We ran transition-state theory on HSE06-D3(BJ)//r2SCAN+rVV10 on tetrakis(tert-butoxo)hafnium adsorbed on a full inhibitor layer of bis(dimethylamino)dimethylsilane (bound by SiMe2(NMe2)2 + H* → SiC4H12N* + C2H7N; 2.1 per nm²), less one molecule per cell, on a-SiO₂ with a surface OH coverage of 4.1 per nm² (1.45 nm² cell) (remark: not checked against measurements; crowded by its periodic images; one patch of a glass that a learned potential made; the reference layer relaxed to a lower form; the slab has a lower form; with estimated vibrations) and found that its activation energy for molecular desorption from the Arrhenius equation at 250 °C is 1.01 eV, its log10 k_des (k_des in s⁻¹) for desorption of the intact molecule at 150 °C is 8.8, its log10 k_des (k_des in s⁻¹) for desorption of the intact molecule at 250 °C is 11.1 and its log10 k_des (k_des in s⁻¹) for desorption of the intact molecule at 350 °C is 12.6.

We ran harmonic transition-state theory on optB88-vdW//rev-vdW-DF2 on the reaction cyclo[C(O)CH2CH2CHCHCH2CH2CH]* → cyclo[C(O)CH2CHCHCHCH2CH2CH]* + H* on Cu(111) (remark: the same calculation in rev-vdW-DF2 missed its lab check on barriers) and found that its log10(k_f/s⁻¹) at 200 °C is 1.4, its log10(k_f/s⁻¹) at 300 °C is 3.3, its log10(k_f/s⁻¹) at 400 °C is 4.7 and its log10(k_rev/s⁻¹) at 300 °C, per site at unit coverages is 7.0.

When a 5-atom platinum nucleus on clean TiN(111) (Ti-terminated) (lowest form found, unreacted with the surface) is calculated with PBEsol (remark: the same calculation in r2SCAN+rVV10 missed its lab check; includes a change of the slab's own moment; a larger cell may hold a lower, longer shape; the program warned about an electronic state; the slab's magnetism may be an artefact), the average energy per atom needed to remove all atoms of the cluster from the surface to vacuum as free atoms is 7.53 eV.

We ran r2SCAN on an O atom (bonded to 1 In and 3 Zn at 1.88 to 2.28 Å) in In-Zn-O in the amorphous phase (In:Zn at. ratio 1:3) (defect-free, quenched sample 3) (remark: such values missed their lab check; a learned potential made the glass) and found that its ¹⁷O QCC (C_Q) is 2.99 MHz and its quadrupolar asymmetry parameter η_Q is 0.23.

When a Ga atom (bonded to 4 O; 3.72 Å from the defect) at an O vacancy (charge 0; the missing O was bonded to 1 Ga and 2 Zn; nearest metals Ga at 1.4 Å, Zn at 1.8 Å, Zn at 1.9 Å, Ga at 2.9 Å and Ga at 3.0 Å) in non-crystalline InGaZnO₄ formed by cooling at 3 kelvin per picosecond is calculated with LAK on r2SCAN geometries (remark: such values missed their lab check; a learned potential made the glass), the ⁷¹Ga quadrupole coupling C_Q (eQV_zz/h) is -10.2 MHz.

We ran LDA on polar orthorhombic (Pca21) Hf0.5Zr0.5O2 with La on 12.5% of the cation sites and Nb on 12.5% of the cation sites (stress-free, one quasi-random Hf12Zr12La4Nb4O64 cell) (remark: not checked against measurements; uncertain, as one strain is very soft) and found that its K_VRH is 185 GPa and its Hill-averaged shear modulus is 93 GPa.

When the gas-phase bond fission of WF₅(NCO) yielding WF₄(NCO) + F is calculated with B2GP-PLYP-D3(BJ)//ωB97X-D3(BJ) (remark: not checked against measurements), the bond cleavage energy at 0 K is 4.88 eV.

When inward oxygen diffusion at RuAl(100) (Al-terminated) (1.4 O atoms/nm², from its most stable site up to 2.15 Å deep to that 2.15 to 4.3 Å deep) is calculated with r2SCAN+rVV10 + harmonic transition-state theory on rescaled rev-vdW-DF2 geometries and vibrations (remark: not checked against measurements), the log10 of the rate coefficient in 1/s at 200 °C is -0.3, the log10 of the rate coefficient in 1/s at 300 °C is 2.0 and the log10 of the rate coefficient in 1/s at 400 °C is 3.6.

When gaseous COBr2 (name: carbonyl bromide) is calculated with ωB97X-D3(BJ), the C-O internuclear distance is 1.171 Å, the carbon–bromine distance (centre to ligand) is 1.906 Å, the ∠Br–C–Br is 112 degrees and the Br–C–O angle is 124 degrees.

We ran optB88-vdW//rev-vdW-DF2 on the transfer of one chlorine atom from adsorbed Mo(NH₂)Cl₅ to the Mo/N-terminated β-Mo₂N(001) surface to leave adsorbed Mo(NH₂)Cl₄ (remark: this method puts whole depositions too far uphill) and found that its ΔE of reaction with adsorbates at infinite separation is -2.94 eV.

When the aqueous reaction in which the HO₂⁻ anion oxidizes the indium–arsenic bond of the InAs model cluster In(OH)₂(H₂O)-AsH₂ (3 further explicit waters, etchant at 1 mol/L, multistep oxidation) is calculated with r2SCAN-D4/SMD//B3LYP-D4 (remark: this method missed its lab check; the metal has fewer neighbors than in many solids, so may react far more easily than its film; the metal may hold too few waters; ωB97M-V's barriers on metals are below measured ones), the Gibbs free energy barrier at 25 °C (largest rise from the reactants or any preceding minimum) is 65.5 kJ mol⁻¹ and the common logarithm of the transition-state theory (TST) rate per bond per second in 1 molar etchant at 25 °C is 1.3.

When a Ga atom (bonded to 5 O; 3.12 Å from the defect) at interstitial H (charge -1; as a hydroxyl; nearest metals Ga at 2.5 Å, Ga at 2.5 Å, Ga at 2.5 Å, In at 2.5 Å and Ga at 3.1 Å) in In-Ga-O in the amorphous phase (In:Ga at. ratio 1:1) is calculated with r2SCAN (remark: such values missed their lab check; a learned potential made the glass; metals trap two of the electrons, and in HSE06 such forms are almost never as stable as charge +1; includes a lasting rearrangement of the glass), the ⁷¹Ga quadrupole coupling C_Q (eQV_zz/h) is -13.5 MHz and the quadrupolar asymmetry parameter η_Q is 0.49.

We ran HSE06 on interstitial Au in monoclinic HfO2 [P21/c] (net spin 0 μB at charge +3 and 1 μB at charge +2) (remark: one charge is never the lowest (negative U); the host also self-traps holes; such values missed their lab check) and found that its emission bandwidth at 0 K for hole capture by a center of charge +2 is 0.57 eV.

We ran r2SCAN+rVV10 on one H2 molecule in a-SiOₓ (x = 1.75, Si₄₀O₇₀ model) (remark: not checked against measurements; the glass is a bond-switching model) and found that its median percolation barrier for permeation through 5 glass cells, each measured from the free gas is 0.37 eV, its permeation activation energy E_P including zero-point energy (highest point of the easiest path across the glass, gas-phase reference, 5-cell median) is 0.49 eV, its overall diffusion barrier along the optimal minimum-energy path (MEP) through the glass, referenced to the lowest-energy site (5-cell median) is 0.51 eV and its diffusion activation barrier E_D with zero-point vibrational energy (deepest well to the highest point on the easiest path through the amorphous matrix, median for 5 cells) is 0.58 eV.

When an H atom (of a hydroxyl; nearest O at 0.967 and 2.48 Å; its O has Zn at 1.91 Å (which has 5 O), Ga at 2.02 Å (5 O)) at interstitial H (charge -1; as a hydroxyl; nearest metals Zn at 2.3 Å, Ga at 2.4 Å, Zn at 2.9 Å, In at 2.9 Å and Ga at 3.0 Å) in amorphous In-Ga-Zn oxide (In:Ga:Zn = 1:2:1) is calculated with r2SCAN (remark: such values missed their lab check, which had only other elements; a learned potential made the glass; metals trap two of the electrons, and in HSE06 such forms are almost never as stable as charge +1; includes a lasting rearrangement of the glass), the ²H NMR quadrupolar coupling parameter C_Q is 0.302 MHz and the quadrupolar asymmetry parameter η_Q is 0.06.

When the gas-phase reaction GeH3(tBu) → GeH4 + Me2C=CH2 is calculated with ωB97M(2)//PBE0-D3(BJ) (remark: not checked against measurements), the single-step enthalpy barrier at 298 K is 405.9 kJ mol⁻¹.

We ran rev-vdW-DF2 on CHNH adsorbed on Co(0001) (remark: this method missed its lab check) and found that its ΔE_f (vs. CH₄(g), NH₃(g), H₂(g)) is 1.11 eV.

We ran r2SCAN+rVV10 on GaCl₃ on OH/H-terminated Si(100)-(2×1), one of each per dimer, with the OH groups all on one side of the dimer row (coverage 0.85 per nm², intact) and found that its shortest Ga-O bond length between adsorbate and surface is 1.95 Å, its shortest O-H···Cl hydrogen bond length, from surface H to acceptor Cl is 2.37 Å and its maximum change in Ga–Cl bond length upon adsorption is 0.071 Å.

We ran r2SCAN on an In atom (bonded to 6 O; 2.53 Å from the defect) at interstitial H (charge +1; as a hydroxyl; nearest metals Zn at 2.5 Å, Zn at 2.5 Å, In at 2.5 Å, Ga at 2.8 Å and Ga at 2.8 Å) in amorphous multicomponent oxide with In, Ga and Zn cations in a mole ratio of 4:2:3 (remark: not checked against measurements; a learned potential made the glass; without the cell's charged background, about 0.2 eV higher per unit of positive charge; with the core hole its sign may differ) and found that its initial-state ΔBE(In 1s) vs. the In mean in the defect-free film is 0.34 eV and its initial-state ΔBE(In 1s) vs. the same atom without the defect is 0.08 eV.

We ran r2SCAN on an O atom (bonded to 2 In and 2 Zn; 3.32 Å from the defect) at an O vacancy (charge +2; the missing O was bonded to 3 In and 1 Ga; nearest metals In at 2.2 Å, In at 2.4 Å, Ga at 2.6 Å, In at 2.8 Å and In at 3.8 Å) in amorphous multicomponent oxide with In, Ga and Zn cations in a mole ratio of 4:1:1 (remark: not checked against measurements; a learned potential made the glass; without the cell's charged background, about 0.2 eV higher per unit of positive charge; with the core hole its sign may differ) and found that its initial-state ΔBE(O 1s) vs. the O mean in the defect-free film is 0.21 eV and its initial-state ΔBE(O 1s) vs. the same atom without the defect is 0.17 eV.

When gaseous TaO(NMe2)3 is calculated with PBE0-D3(BJ), the d_Ta-O (central atom-ligand bond) is 1.722 Å, the d_Ta-N (central atom-ligand bond) is 1.986 Å, the intrinsic atomic orbital (IAO) charge of the central Ta atom is 1.54 e and the Q_Bader of the central Ta is 2.64 e.

We ran rev-vdW-DF2//r2SCAN+rVV10 on the reaction Mo(NtBu)2(NMe2)2 → Mo(NtBu)(NMe2)2* + NtBu* (Mo(NtBu)2(NMe2)2 = bis(tert-butylimido)bis(dimethylamido)molybdenum) at a full inhibitor layer of trimethoxy(propyl)silane (bound by Si(nPr)(OMe)3 → SiC5H13O2* + CH2O* + ½ H2; 2.0 per nm²), less one molecule per cell, on clean W(110) (1.48 nm² cell) (remark: not checked against measurements; the reference layer relaxed to a lower form) and found that its reaction energy from the separated reactants to the adsorbed products is -0.89 eV.

We ran RPBE on Ta migration by the vacancy mechanism in fluorite-type CoSi2 [Fm-3m] (path: the lowest for long-range travel, on Co's site, paired with a vacancy of Co) (remark: not checked against measurements) and found that its lowest principal value of the elastic dipole difference, saddle point minus orientation-averaged ground state (positive = expansive) is -2.9 eV, its middle principal value of the elastic dipole difference between the transition state and the orientational average of the ground state, positive for expansion is 8.4 eV and its largest principal value of the saddle-point elastic dipole tensor relative to the orientationally averaged ground-state dipole tensor (positive for lattice expansion) is 13.2 eV.

When the gas-phase dissociative ionization e⁻ + Co(CO)2(NO)(CNMe) → Co(CO)(NO)(CNMe) + CO⁺ + 2 e⁻ (CNMe: methyl isocyanide) is calculated with ωB97M-V//ωB97X-D3(BJ) (remark: not checked against measurements; spin-contaminated), the thermochemical onset at 0 K is 15.36 eV.

When a Hf atom (bonded to 4 I, and to O and 2 Ir of the surface) of intact adsorbed HfI4 on 0.25 ML O(fcc)/Ir(111)-(2×2) (coverage 0.98 per nm²) is calculated with r2SCAN ΔSCF on r2SCAN+rVV10 geometries (remark: its lab check passed, but had no case like this; partly dissociated, with a bond stretched by over 18%; its calibration, in a metal, may not carry over; at best metastable, as a reacted form is lower; a bond of the surface opens; less sure for a transition metal in a compound), the Hf 4f7/2 binding energy (referenced to the Fermi level, calibrated to one measured line) is 15.12 eV.

When gaseous Sb(OEt)3 (name: triethoxoantimony) is calculated with ωB97M-V without VV10//ωB97X-D3(BJ), the electric dipole moment is 1.34 D.

When monoclinic P21/c ZrO₂ co-doped with Ba (6.25%) and W (6.25%) on the cation sublattice (stress-free, one quasi-random Zr28Ba2W2O64 cell) is calculated with HSE06 (remark: not checked against measurements), the calculated VBM–CBM gap (counting any defect levels) is 4.27 eV.

We ran scalar-relativistic CCSD(T) on a free pair of neutral fluorine and silicon atoms (lowest electronic state found, relative to the separate atoms) (remark: not checked against measurements) and found that its energy relative to the separated atoms at R = 0.35 Å is 860.4 eV, its energy relative to the separated atoms at R = 0.4 Å is 608.6 eV, its energy relative to the separated atoms at R = 0.45 Å is 444.6 eV, its energy relative to the separated atoms at R = 0.5 Å is 335.3 eV, its energy relative to the separated atoms at R = 0.6 Å is 207.6 eV and its energy relative to the separated atoms at R = 0.7 Å is 132.0 eV.

We ran B2GP-PLYP-D3(BJ)//ωB97X-D3(BJ) on the gas-phase bond fission of HfCl₃(OSiH₃) yielding HfCl₂(OSiH₃) + Cl (remark: not checked against measurements) and found that its bond cleavage energy at 0 K is 5.32 eV.

We ran HSE06 on HSE06+D3(BJ) geometries on an O atom (bonded to 3 Al at 1.79 to 1.83 Å; 3.0 Å from the defect's centre; 2.3 Å into the amorphous Al2O3 from the interface) at an O dangling bond (backed by one Al) (charge +1; 0.2 Å into the amorphous Al2O3 from the interface) in a stack of a-Al₂O₃-coated MoS₂ monolayer (remark: one small model of the interface; atoms move off their sites) and found that its ground-state intrinsic atomic orbital (IAO) charge on the oxygen atom is -0.91 e.

When the surface reaction MoO₂I₂(ads) + Si(CH₃)₃(ads) → MoO₂I(ads) + SiI(CH₃)₃(ads) on Mo(110) is calculated with RPBE//rev-vdW-DF2, the energy barrier measured from the isolated adsorbed reactants is 2.01 eV.

We ran harmonic transition-state theory on rev-vdW-DF2 on the reaction Ni(CH3N(CH3)CH2C(CH3)O)* → Ni* + CH3N(CH3)CH2C(CH3)O* on Si-terminated NiSi2(111) (remark: this method missed its lab check on barriers; the surface itself rearranges; an earlier saddle may be higher) and found that its log10(k_f/s⁻¹) at 200 °C is 6.7, its log10(k_f/s⁻¹) at 300 °C is 7.8, its log10(k_f/s⁻¹) at 400 °C is 8.6 and its log10(k_rev/s⁻¹) at 300 °C, per site at unit coverages is 8.9.